DFT results

PtAg3 (Pm-3m), Al substituting for Pt, 1 in 8 / HSE06 (remark: doubtful: it includes the strain energy of another functional's geometry) / energy of substitution -0.4 eV
tetragonal LiZnPO4 (I-4), tin atom occupying a phosphorus lattice site, 1 out of 5 / r²SCAN / energy of substitution 7.4 eV
InAl7As8 (R3m), Zn substituting for Al (site 2 of 7), 1 in 21 / PBEsol / energy of substitution 1.0 eV
TeAsI (C2/m), P substituting for As, 1 in 12 / rVV10 / energy of substitution 0.4 eV
cubic MgFeRhPt (F-43m), zinc atom occupying a rhodium lattice site, 1 out of 8 / r²SCAN / energy of substitution 1.0 eV
trigonal Co2In3 (P-3m1), nickel atom occupying a cobalt lattice site, 1 out of 12 / r²SCAN (remark: doubtful: the cells may differ in a second way, such as a distortion that only some of them made, so their differences needn't come from the stated change) / energy of substitution -1.1 eV
orthorhombic In4AlP4As (Imm2), tin atom occupying an indium lattice site (site 3 of 4), 1 out of 12 / LDA (remark: doubtful: it includes the strain energy of another functional's geometry) / energy of substitution 1.2 eV
trigonal TiNb3Co8 (P3m1), zirconium atom occupying a niobium lattice site (next to 12 Co and 4 Nb), 1 out of 9 / MACE-MPA-0 (machine-learned potential) / energy of substitution -0.4 eV
cubic VPt3 (Pm-3m), lutetium atom occupying a vanadium lattice site, 1 out of 8 / HSE06 / energy of substitution -1.1 eV
monoclinic MgIrP (P21/c), iron atom occupying an iridium lattice site, 1 out of 8 / PBEsol / energy of substitution 0.6 eV
monoclinic SnPtS3Se (Cm), arsenic atom occupying a selenium lattice site (next to 3 Sn), 1 out of 6 / HSE06+D3(BJ) (remark: doubtful: it includes the strain energy of another functional's geometry) / energy of substitution 2.0 eV
SrIrZn2 (R3m), Pt substituting for Ir, 1 in 8 / r²SCAN / energy of substitution -1.2 eV
CrB-type YSi (Cmcm), lanthanum atom occupying an yttrium lattice site, 1 out of 16 / r2SCAN+SOC (remark: doubtful: it includes the strain energy of another functional's geometry) / energy of substitution 0.5 eV
orthorhombic Pd2B (Pnnm), copper atom occupying a palladium lattice site, 1 out of 16 / MACE-MPA-0 (machine-learned potential) / energy of substitution 1.1 eV
Heusler NbRu2Al, cadmium atom occupying a ruthenium lattice site, 1 out of 16 / r²SCAN / energy of substitution 3.2 eV
hexagonal TiS (P-6m2), rhenium atom occupying a titanium lattice site, 1 out of 18 / rev-vdW-DF2 (remark: doubtful: it includes the strain energy of another functional's geometry) / energy of substitution 3.8 eV
rhombohedral Zr3VN4 (R-3m), cobalt atom occupying a vanadium lattice site, 1 out of 4 / PBEsol (remark: doubtful) / energy of substitution 2.6 eV
triclinic Ga3BAs4 (P1), silicon atom occupying a boron lattice site, 1 out of 4 / r²SCAN / energy of substitution -0.2 eV
Bi3SbSe3 (P21/m), Ge substituting for Bi (next to 1 Sb and 5 Se), 1 in 12 / LDA (remark: doubtful: it includes the strain energy of another functional's geometry) / energy of substitution 0.8 eV
rhombohedral Hf2Mn3Ga (R-3m), zirconium atom occupying a hafnium lattice site, 1 out of 8 / SOGGA / energy of substitution 0.1 eV
Hf3TiS5Se3 (Cm), Br substituting for Se (next to 2 Hf and 1 Ti), 1 in 9 / optB88-vdW (remark: doubtful: it includes the strain energy of another functional's geometry) / energy of substitution -0.8 eV
triclinic Ba3Cu4Sb4 (P-1), nickel atom occupying a copper lattice site (3-fold site), 1 out of 12 / HSE06 (remark: doubtful) / energy of substitution 0.1 eV
orthorhombic HgZn3O4 (Pmn21), nitrogen atom occupying an oxygen lattice site (site 2 of 3), 1 out of 16 / HSE06 (remark: doubtful: it includes the strain energy of another functional's geometry) / energy of substitution 4.7 eV
tetragonal BeZnSe2 (P-4m2), chlorine atom occupying a selenium lattice site, 1 out of 16 / SOGGA (remark: doubtful: it includes the strain energy of another functional's geometry) / energy of substitution 1.8 eV